Crystal & Space group & System & Method & Remark & Result \\
\hline
In4AsP3 & P-43m & interstitial Li, an ordered alloy & r2SCAN+rVV10 with HSE06 band edges & a lower state may be missing & highest stable defect charge state 1 e; lowest stable defect charge state 0.00 e \\
amorphous In-Zn mixed oxide with a molar In-to-Zn ratio of 5:1 & - & O atom (neighbours Zn at 1.95 Å (which has 4 O), In at 2.14 Å (6 O), In at 2.15 Å (5 O), In at 2.47 Å (6 O)), defect-free, melt-quenched sample 1, broadened by 1 eV, energy scale aligned to the experimental peak of ZnO & r2SCAN with a full core hole & such values missed their lab check; a learned potential made the glass & O K-edge absorption onset at a cross section of 0.25 Mb 531.45 eV; intensity-weighted mean energy of the O K-edge absorption (528–548 eV) 538.51 eV; O K-edge XANES peak energy (peak 1 of 3) 533.4 eV; photon energy of O K-edge absorption peak 2 of 3 536.2 eV; O K-edge XANES peak position (peak 3 of 3) 540.3 eV \\
MgZnO2 (Pmc21) with F on 3.12% of the O sites (1.3×10²¹ cm⁻³) & - & ordered alloy, periodic array of neutral dopants, site beside 2 Mg and 2 Zn, at the undoped r2SCAN lattice, site symmetry m, no spin-orbit coupling & r2SCAN meta-GGA & not checked against measurements; another form is close in energy, and other methods may prefer it & impurity scattering potential for electrons (rms matrix element times cell volume) at q = 0.74 Å⁻¹ and 1.26 eV from the conduction band edge 39 eV Å³ \\
Cl adatom on Al-terminated Al3Ta(110) at an Cl precoverage of 8.6 nm⁻² & - & supercell area of 1.4 nm² & rev-vdW-DF2 & this method missed its lab check on clean surfaces; the surface itself rearranges; an adsorbed state may be short-lived; the layer has a lower arrangement that the search missed; may include a further rebuilding of the surface & ΔE_ads (negative for stable adsorption) -3.20 eV \\
GaSb & F-43m & pure shear stress on the (110) plane in the [1-10] direction & r2SCAN meta-GGA & - & lowest vibrational frequency of a small supercell strained 24.5% in shear (rigid translations removed, imaginary shown as negative) 1.44 THz \\
zinc-blende ZnS(110), with one H2S for each top Zn, a third of them split into SH and H & - & reaction S-H* + Si2Cl6 → S-Si(SiCl3)Cl2* + HCl (first ligand exchange; SiCl3 = trichlorosilyl), 1.22 nm² supercell & HSE06-D3(BJ)//r2SCAN+rVV10 & r2SCAN+rVV10 missed its lab check on barriers; the reference surface relaxed to a lower form & ΔE‡ (from the adsorbed state) 0.60 eV; TS energy vs. separated reactants -0.03 eV; reverse reaction barrier relative to the adsorbed product state 0.62 eV; overall reaction barrier, maximum energy rise from any state to a subsequent state, including product desorption 0.60 eV \\
reaction IrF6* + Si* → IrF5* + SiF* on the Ir(100) surface & - & - & r2SCAN+rVV10//rev-vdW-DF2 & this method puts whole depositions too far uphill & reaction energy with each species adsorbed separately -3.36 eV \\
V_O with added H near the a-HfO2/a-SiO2 interface & - & 2.7 Å into the a-HfO2 from interface 1 & HSE06 hybrid DFT & one site in one model; not checked against measurements & E_bind of H (isolated-atom reference, positive = stable against loss of the atom), same charge +1 with and without the atom 3.54 eV; E_bind of H (isolated-atom reference, positive = stable against loss of the atom), same charge 0 with and without the atom 2.82 eV \\
reaction Al(C2H5)3* → Al(C2H5)2* + C2H5* on Al-terminated γ-TiAl(110) precovered with 2.9 CH3CH(CH3)O per nm² & - & supercell area of 1.37 nm² & RPBE//rev-vdW-DF2 & it may split as it lands; the saddle has no imaginary mode on a rigid slab; the reactant is unbound in this method, so this means little & forward activation barrier from the adsorbed reactant 0.29 eV \\
reaction ScCp2Cl(g) + SiCl4(g) + 5/2 H2(g) → ScSi(s) + 5 C2H2(g) + 5 HCl(g) & - & - & CCSD(T) with measured sublimation enthalpies and rev-vdW-DF2's formation energy of the solid & - & enthalpy change of the reaction at 298 K 14.89 eV \\
gaseous hydroxytrimethylsilane (SiMe3(OH)) & - & O atom (bonded to H and Si), molecule in vacuo & CCSD(T) with a fixed core hole on r2SCAN+rVV10 geometries & - & ΔBE(O 1s) vs. gas-phase H2O (reference O bonded to 2 H) -1.63 eV \\
amorphous mixed oxide of indium, gallium and zinc in the atomic proportions 5:1:6 & - & O atom (bonded to 1 In and 3 Zn; 3.03 Å from the defect) at interstitial H (charge -1; as a hydroxyl; nearest metals Zn at 2.3 Å, Zn at 2.6 Å, In at 2.7 Å, In at 2.9 Å and In at 2.9 Å) & HSE06 on r2SCAN geometries & such values missed their lab check; a learned potential made the glass; it may ionize in a larger cell; metals trap two of the electrons, and in HSE06 such forms are almost never as stable as charge +1; includes a lasting rearrangement of the glass & C_Q(¹⁷O) -2.54 MHz \\
amorphous In-Zn oxide (In:Zn = 2:1) & - & O atom (bonded to 2 In and 1 Zn; 2.66 Å from the defect) at interstitial H (charge +1; as a hydroxyl; nearest metals In at 2.6 Å, In at 2.6 Å, In at 2.6 Å, In at 2.7 Å and Zn at 2.8 Å) & HSE06 on r2SCAN geometries & such values missed their lab check; a learned potential made the glass; includes a lasting rearrangement of the glass & C_Q(¹⁷O) 5.48 MHz \\
amorphous In2O3 & - & O atom (bonded to 4 In; 3.46 Å from the defect) at interstitial H (charge -1; as a hydroxyl; nearest metals In at 2.6 Å, In at 2.7 Å, In at 2.8 Å, In at 3.5 Å and In at 3.6 Å) & LAK on r2SCAN geometries & such values missed their lab check; a learned potential made the glass; the structure isn't a minimum in HSE06; it may ionize in a larger cell; metals trap two of the electrons, and in HSE06 such forms are almost never as stable as charge +1; includes a lasting rearrangement of the glass & C_Q(¹⁷O) 0.96 MHz \\
amorphous In-Ga mixed oxide with a molar In-to-Ga ratio of 1:2 & - & In atom (neighbours O at 2.08, 2.10, 2.14, 2.17 and 2.34 Å; nearest metal Ga at 2.98 Å; 2.14 Å from the defect) at an O vacancy (charge +2; the missing O was bonded to 2 In and 1 Ga; nearest metals Ga at 2.0 Å, In at 2.1 Å, In at 2.5 Å, In at 3.0 Å and In at 3.2 Å) & LAK ΔSCF on r2SCAN geometries & not checked against measurements; a learned potential made the glass; without the cell's charged background, about 0.2 eV higher per unit of positive charge & In 3d core-level binding energy shift relative to the In average in the defect-free film 0.65 eV \\
H2O2* → OOH* + H* on Rh(111) precovered with 6.0 Cl/nm² & - & supercell area of 1.01 nm² & harmonic transition-state theory on r2SCAN+rVV10//rev-vdW-DF2 & the same calculation in rev-vdW-DF2 missed its lab check on clean surfaces' barriers; any barrier to entering the layer is left out; the slab's lower magnetic state isn't used & log10 of the reactive uptake coefficient at 300 °C, excluding site blocking by the layer -1.8 \\
atomic hydrogen incorporated interstitially just below the Si-terminated (110) facet of Mo3Si & - & 10.3 H/nm² adlayer (7 per cell), weakest-bound atom placed in its most stable position 2.15 to 4.3 Å beneath the surface, all others adsorbed & rev-vdW-DF2 & - & maximum displacement d_max of any host atom in response to all H in the supercell 0.22 Å; total strain energy of the substrate in the simulation cell, arising from all its H atoms 0.82 eV \\
amorphous mixed oxide of indium, gallium and zinc in the atomic proportions 2:1:1 & - & O atom (bonded to 1 In, 2 Ga and 1 Zn; 2.86 Å from the defect) at interstitial H (charge -1; as a hydroxyl; nearest metals Zn at 2.6 Å, Ga at 2.7 Å, In at 2.7 Å, In at 2.7 Å and Zn at 3.1 Å) & r2SCAN meta-GGA & such values missed their lab check; a learned potential made the glass; it may ionize in a larger cell; metals trap two of the electrons, and in HSE06 such forms are almost never as stable as charge +1 & C_Q(¹⁷O) -1.41 MHz; asymmetry parameter η of the electric field gradient tensor 0.74 \\
zero-bias MIM junction of FE Hf0.5Zr0.5O2(111) (Pca2_1) with Ru(0001) on both sides & - & 6 cation planes thick, ordered alloy, hcp Ru strained to fit the film, abrupt single-domain model, polarization counted from cubic fluorite, with Sn in place of all the outermost cations at its top interface, polarized away from the top interface, planes counted from the interface that the polarization points away from & r2SCAN+rVV10 & not checked against measurements; the film became distorted at an interface & polar cation–anion offset (out of plane, cation plane no. 1) 0.20 Å; polar cation–anion offset (out of plane, cation plane no. 2) 0.12 Å; polar cation–anion offset (out of plane, cation plane no. 3) 0.14 Å; polar cation–anion offset (out of plane, cation plane no. 4) 0.14 Å; polar cation–anion offset (out of plane, cation plane no. 5) 0.14 Å; polar cation–anion offset (out of plane, cation plane no. 6) 0.19 Å \\
amorphous mixed oxide of indium, gallium and zinc in the atomic proportions 1:3:6 & - & O atom (neighbours Ga at 1.80 Å (which has 4 O), Zn at 1.91 Å (4 O), Zn at 1.92 Å (5 O); 3.78 Å from the defect) at an O vacancy (charge 0; the missing O was bonded to 2 Ga and 1 Zn; nearest metals Ga at 1.0 Å, Ga at 2.0 Å, Zn at 2.4 Å, Zn at 3.1 Å and Zn at 3.6 Å) & r2SCAN with half a core hole & such values missed their lab check; a learned potential made the glass & O K-edge XANES onset shift (same atom, with defect minus without) -0.08 eV; O K-edge absorption centroid shift relative to the same atom without the defect 0.08 eV \\
initially bare cubic TaN(100), after adsorbing 7.8 F per nm² & - & removal of one surface atom as TaF(g), 0.77 nm² cell & r2SCAN+rVV10 & not checked against measurements; an upper bound; r2SCAN+rVV10's magnetism here may be an artefact; the starting surface has a lower form & ΔE_rem (minimum over sites found, any ligands supplied by the surface) 8.00 eV \\
AlN & - & Y_Al–Mg_Al, charge +1, spin 1, about C1 symmetry, nucleus: N with 3 Al at 1.90 to 1.94 Å and 1 Mg at 2.11 Å, 3.09 Å from the atom with the most spin & r2SCAN on HSE06 geometries & in a test radical the isotropic part was over 25% off the all-electron value & a_iso(¹⁴N) 16.7 MHz; ¹⁴N anisotropic hyperfine constant b (A∥ = a + 2b) 14.4 MHz \\
fragmentation of adsorbed SiH4 into adsorbed SiH3 and one hydrogen adatom on the Si-terminated (112) face of tetragonal WSi2 with silicon predeposited at an areal density of 14.5 atoms/nm² & - & supercell area of 1.24 nm² & RPBE//rev-vdW-DF2 & the surface itself rearranges; the layer rearranges into a lower form than its reference; an adsorbed state may be short-lived; the search may have missed a lower arrangement of the layer & forward activation barrier from the adsorbed reactant 0.54 eV \\
bare Cu(110) & - & ordered monolayer of the carboxylic acid C19H38O2 (R-COOH → RCOO* + ½ H2, R = octadecyl), 3.72 molecules per nm², 1 per cell & rev-vdW-DF2 & this kind of calculation missed its lab check & coating thickness t (highest atom of the surface before coating to highest atom of the monolayer, H ignored) 18.1 Å \\